We ran WC on Y5Sb3 in P6_3/mcm (+2% uniaxial strain along [1-100]) and found that its DOS within ~0.4 eV of EF is 0.770 states/eV per atom. When MnFeNi2 in P4/mmm (-3% biaxial strain in the (001) plane, other dimensions held) is calculated with GGA-PBEsol, the DOS within ~0.4 eV of EF is 1.028 states/eV per atom, the highest spin moment of any atom is 2.475 Bohr magnetons and the mean biaxial stress (tension positive) is -14.86 GPa. We ran GGA-PBE on Pb2Si6CGe7 in P3m1 and found that its DOS within ~0.4 eV of EF is 0.201 states/eV per atom. When Ta2Al3C4 in P6_3/mmc is calculated with GGA-PBE, the DOS within ~0.4 eV of EF is 0.137 states/eV per atom. When Ni6AuCu2Sn3 in P-3m1 is calculated with GGA-PBE, the DOS within ~0.4 eV of EF is 0.536 states/eV per atom. We ran PW91 on Au4Cu5Sn3 in P3m1 and found that its DOS within ~0.4 eV of EF is 0.248 states/eV per atom. When TiW2NbO8 in Pmmm (+1% uniaxial strain along [010]) is calculated with GGA-PBE, the DOS within ~0.4 eV of EF is 0.487 states/eV per atom, the ΔE vs. the undeformed cell is 1.578 meV atom⁻¹ and the axial stress under uniaxial loading (tensile positive) is 4.715 GPa. We ran WC on FeNbO4 in Cmmm (spins ferromagnetic) and found that its DOS within ~0.4 eV of EF is 0.332 states/eV per atom, its spin polarization near EF is -18.62 % and its highest spin moment of any atom is 3.796 Bohr magnetons. We ran PW91 on CoNi4Si10 in Immm and found that its DOS within ~0.4 eV of EF is 0.242 states/eV per atom. We ran GGA-PBE on WFeCo2P2 in Pmc2_1 and found that its DOS within ~0.4 eV of EF is 0.749 states/eV per atom, its spin polarization near EF is -11.31 % and its highest spin moment of any atom is 2.011 Bohr magnetons. When α-AgF2 in Pbca is calculated with rev-vdW-DF2, the DOS within ~0.4 eV of EF is 0.603 states/eV per atom. We ran LDA on VW2MoSi8 in P4/mmm and found that its DOS within ~0.4 eV of EF is 0.224 states/eV per atom. We ran GGA-PBE on Ru3IrO8 in Cmmm and found that its DOS within ~0.4 eV of EF is 0.579 states/eV per atom, its G_VRH is 100.1 GPa, its Hill-averaged Young's modulus is 266.2 GPa, its ν (Hill average) is 0.330, its longitudinal wave speed cL in a polycrystal is 6.997 km s⁻¹ and its transverse sound velocity vt of the polycrystalline aggregate is 3.527 km s⁻¹. We ran SCAN on NbW2MoSe8 in P-6m2 and found that its DOS within ~0.4 eV of EF is 0.208 states/eV per atom. When Sr3Nb2SnO9 in P-3m1 is calculated with WC, the DOS within ~0.4 eV of EF is 0.271 states/eV per atom. When HfTi7Si7Ge in Pm (+1.5% biaxial strain in the (001) plane) is calculated with AM05, the DOS within ~0.4 eV of EF is 0.427 states/eV per atom. We ran GGA-PBE on Ti2Fe3Ga in P63/mmc (remark: doubtful) and found that its DOS within ~0.4 eV of EF is 0.749 states/eV per atom, its spin polarization near EF is 6.83 % and its highest spin moment of any atom is 1.609 Bohr magnetons. We ran LDA on Cd6S5Se in P-3m1 (remark: doubtful) and found that its DOS within ~0.4 eV of EF is 0.117 states/eV per atom. We ran LDA on Sr2ZrRuO6 in P4/mbm (+1% uniaxial strain along [110]) and found that its DOS within ~0.4 eV of EF is 0.370 states/eV per atom, its ΔE vs. the undeformed cell is 0.817 meV atom⁻¹ and its axial stress under uniaxial loading (tensile positive) is 2.205 GPa. When Ta3SnS6 in P6_3/mcm (-1% biaxial strain in the (0001) plane) is calculated with revPBE, the DOS within ~0.4 eV of EF is 0.267 states/eV per atom. We ran GGA-PBE on HfZr2NbSe8 in R3m (at 4 GPa) and found that its DOS within ~0.4 eV of EF is 0.413 states/eV per atom. We ran AM05 on Ni4GeSi in Pmn21 and found that its DOS within ~0.4 eV of EF is 0.432 states/eV per atom. We ran GGA-PBEsol on HfNb2V3N6 in P3m1 (+2% uniaxial strain along [11-20], other dimensions held) and found that its DOS within ~0.4 eV of EF is 0.417 states/eV per atom. When KLuAg8Sb4 in C2/m (at 3 GPa) is calculated with r²SCAN, the DOS within ~0.4 eV of EF is 0.166 states/eV per atom. We ran GGA-PBEsol on CrNb3S6 in P6_322 (no spin) (remark: doubtful) and found that its DOS within ~0.4 eV of EF is 0.513 states/eV per atom and its energy relative to the FM-initialized state is 397.2 meV per Cr atom. We ran GGA-PBEsol on ThVB4 in Cmmm and found that its DOS within ~0.4 eV of EF is 0.268 states/eV per atom, its G_VRH is 193.3 GPa, its Hill-averaged Young's modulus is 450.8 GPa, its ν (Hill average) is 0.166, its longitudinal wave speed cL in a polycrystal is 7.565 km s⁻¹ and its transverse sound velocity vt of the polycrystalline aggregate is 4.787 km s⁻¹. We ran LDA on HfZrTa2O8 in P-4m2 (remark: doubtful) and found that its DOS within ~0.4 eV of EF is 0.548 states/eV per atom. When VNbO4 in P21 (spins ferromagnetic) is calculated with GGA-PBE, the DOS within ~0.4 eV of EF is 0.420 states/eV per atom, the spin polarization near EF is 82.65 % and the highest spin moment of any atom is 1.689 Bohr magnetons. We ran GGA-PBEsol on Mg3Mn4O7 in Immm (-3.6% biaxial strain in the (100) plane) and found that its DOS within ~0.4 eV of EF is 0.313 states/eV per atom, its spin polarization near EF is 6.42 %, its highest spin moment of any atom is 4.039 Bohr magnetons, its ΔE vs. the undeformed cell is 23.90 meV atom⁻¹ and its mean biaxial stress (tension positive) is -10.17 GPa. When TiWCN in P3 is calculated with TPSS, the DOS within ~0.4 eV of EF is 0.353 states/eV per atom. When Ta5TiC6 in C2/m (-1.2% biaxial strain in the (001) plane) is calculated with GGA-PBE, the DOS within ~0.4 eV of EF is 0.303 states/eV per atom. We ran LDA on ordered Ta0.75Nb0.25O2 in P2/m and found that its DOS within ~0.4 eV of EF is 0.403 states/eV per atom.